Computed values

We ran rev-vdW-DF2 on the reaction Al(CH3CH(CH2)CH3)3* → Al(CH3CH(CH2)CH3)2* + CH3CH(CH2)CH3* on Al/Ni-terminated NiAl(110) precovered with 1.2 acac per nm² (1.64 nm² cell, acac: acetylacetonate) (remark: this method missed its lab check on clean surfaces' barriers; the saddle has no imaginary mode on a rigid slab) and found that its activation energy from the adsorbed reactant is 0.23 eV and its transition-state energy relative to the gas-phase reactant is -1.08 eV.

When ZrO2 (polar orthorhombic Pca2₁) doped with Ga on 6.25% of the cation sublattice and charge-balanced by vacancies on 1.56% of O sites (ε = +1% (biaxial), (111) film, Zr30Ga2O63 SQS supercell, uniform P reversal, oxygen moving across the cation planes via a Pbcm structure) is calculated with r2SCAN (remark: not checked against measurements), the ferroelectric switching barrier is 150.3 meV per formula unit, the energy of the switched state relative to the initial state, with the dopant sites unchanged is 11.7 meV per formula unit and the P_sp (half the switching charge along c) is 74.6 μC/cm2.

When a calcium–tantalum defect pair (Ca_Zr–Ta_Zr) in monoclinic zirconia (charge -2, spin 1/2, about C1 symmetry, nucleus: O with 1 Zr at 1.98 Å, 1 Ta at 2.00 Å and 1 Ca at 2.35 Å, 2.0 Å from the atom with the most spin) is calculated with r2SCAN on HSE06 geometries (remark: the sign means little, as η is near 1), the C_Q(¹⁷O) is -1.56 MHz.

When a primary knock-on arsenic atom in aluminum arsenide (F-43m, #216) (primary knock-on atom with 4 bonds to Al, initial kinetic energy 17.2 eV, directed along [0.75 0.4 1], 54° from head-on with a bonded neighbor, aimed 1.4 Å wide of the As atom 3.8 Å ahead, one 144-atom simulation at 0 K) is calculated with PBEsol on r2SCAN geometries (remark: not checked against measurements), the highest potential energy of any trajectory frame, referenced to the ideal crystal is 11.94 eV.

We ran r2SCAN+rVV10//rev-vdW-DF2 on the reaction 27 HfSi(s) + Hf(CH3O)(MeCp)2(CH3)(g) → 27/2 HfSi2(s) + 1/2 HfO2(s) + 14 HfC(s) + 10 H2(g) (remark: this method missed its lab check, putting depositions too far uphill) and found that its electronic contribution to the reaction energy is -7.45 eV, its ΔG_rxn (200 °C, each gas at 1 bar) is -14.75 eV, its ΔG_rxn (300 °C, each gas at 1 bar) is -15.72 eV and its ΔG_rxn (400 °C, each gas at 1 bar) is -16.74 eV.

We ran optB88-vdW//rev-vdW-DF2 on the reaction Co(tmeda)Cl2* → CoCl2* + tmeda* on Co/Si-terminated CoSi(100) precovered with 20.5 Co per nm² (1.56 nm² cell, tmeda: tetramethylethylenediamine) (remark: the same calculation in rev-vdW-DF2 missed its lab check on clean surfaces' barriers; only an estimate, as no saddle converged) and found that its transition-state energy relative to the gas-phase reactant is -3.01 eV.

When an O atom (bonded to 2 Ga and 1 Zn at 1.81 to 1.93 Å) in amorphous multicomponent oxide with In, Ga and Zn cations in a mole ratio of 1:3:2 (non-defective cell, melt-quench realization 6) is calculated with r2SCAN with semicore states (remark: such values missed their lab check; a learned potential made the glass), the NQCC C_Q for ¹⁷O is 5.02 MHz.

We ran PBE0-D3(BJ)/SMD//B3LYP-D4 on the aqueous cleavage of the Si-Ge bond of Si(GeH3)(SiH3)(OH)-GeH3 (a cluster model of SiGe) by HF2⁻ (3 further explicit waters, etchant at 1 mol/L, associative path) (remark: this method missed its lab check; the change with temperature is unreliable; ωB97M-V's barriers for Ge and SiGe are far above those from measured etch rates) and found that its common logarithm of the transition-state theory (TST) rate per bond per second in 1 molar etchant at 80 °C is 1.8.

We ran RPBE//rev-vdW-DF2 on the reaction AlH(N(CH3)2)* → Al(N(CH3)2)* + H* on Al/Cu-terminated η2-CuAl(001) (axes b < c < a) (remark: this method puts whole depositions too far uphill) and found that its ΔE of reaction with adsorbates at infinite separation is 0.28 eV.

When a Zn atom (bonded to 4 O; 3.74 Å from the defect) at interstitial H (charge -1; as H on metal; nearest metals Zn at 1.6 Å, Zn at 1.7 Å, Zn at 2.4 Å, Zn at 2.4 Å and Zn at 3.0 Å) in amorphous Ga-Zn oxide (Ga:Zn = 1:5) is calculated with r2SCAN (remark: such values missed their lab check; a learned potential made the glass; usually not the lowest form at this charge), the nuclear quadrupole coupling constant C_Q of ⁶⁷Zn is 19.4 MHz and the η_Q is 0.43.

When an O atom (neighbours Ga at 1.89 Å (which has 5 O), Ga at 1.91 Å (4 O), In at 2.20 Å (5 O); 2.2 Å from the defect) at an O vacancy holding one H (charge +1; as H on metal; the missing O was bonded to 3 Ga; nearest metals Ga at 1.9 Å, Ga at 2.1 Å, Ga at 2.4 Å, Ga at 3.4 Å and Ga at 3.6 Å) in amorphous In-Ga oxide (In:Ga = 1:5) is calculated with r2SCAN (remark: not checked against measurements; a learned potential made the glass; includes a lasting rearrangement of the glass; without the cell's charged background, about 0.2 eV higher per unit of positive charge; with the core hole its sign may differ), the ΔE_B(O 1s, initial state) with respect to the pristine-film O average is 0.45 eV and the defect-induced initial-state shift in the O 1s binding energy of the same atom is 0.79 eV.

When a ZrSSe (S-Zr-Se from the bottom) on HfSe2 bilayer in AbC CbA stacking (stacking sequence read from the bottom up, capital letters denote anions, lattice-matched by strain) is calculated with rev-vdW-DF2 (remark: not checked against measurements), the out-of-plane potential difference (top minus bottom, in vacuum) is -116.5 mV.

We ran HSE06 on a bismuth–antimony defect pair (Bi_Si–Sb_Si) in silicon (net magnetization 0 μB (q = +2), 1 μB (q = +1)) (remark: the pair isn't bound at some charges; from an extrapolated curve; such barriers missed their lab check, and real ones can be far lower) and found that its classical barrier for hole capture at charge state +1 (configuration-coordinate diagram) is 1.45 eV.

When Sb on W's site in amorphous W4N (mean over sites) is calculated with RPBE on r2SCAN geometries (remark: not checked against measurements; a learned potential made the glass; only 2 sites gave a value; sites were chosen for an easy hop of the host's atom), the solute–vacancy binding energy for an adjacent W vacancy (positive = attraction) is 0.92 eV, the energy barrier for hopping into an adjacent W vacancy is 0.41 eV and the E_a(vacancy hop) − E_a(W self-hop), from barrier difference minus vacancy binding is -1.39 eV.

When the reaction iPr-dad* → CH3CH(CH3)NCHCH* + CH3CH(CH3)N* on Ni/Si-terminated NiSi(010) (axes b < a < c) (iPr-dad: 1,4-diisopropyl-1,4-diazabutadiene) is calculated with RPBE//rev-vdW-DF2 (remark: may include a sideways shift of the top layer, which this method favours), the activation energy from the adsorbed reactant is 0.59 eV and the transition-state energy relative to the gas-phase reactant is -0.68 eV.

When polar orthorhombic (Pca21) HfO2 with Sc on 6.25% of the cation sites and V on 6.25% of the cation sites (stress-free, one quasi-random Hf28Sc2V2O64 cell, single domain, axis 1 the long one and 3 along the polarization as counted from fluorite) is calculated with r2SCAN (remark: not checked against measurements), the stiffness matrix element C44 is 80 GPa, the stiffness matrix element C55 is 58 GPa and the stiffness matrix element C66 is 99 GPa.